Task: estimate the GGA-PBE result for Ba1 Ir1 O4 Sr1 in I4mm, No. 107.
Answer: E_f -1.89 eV/atom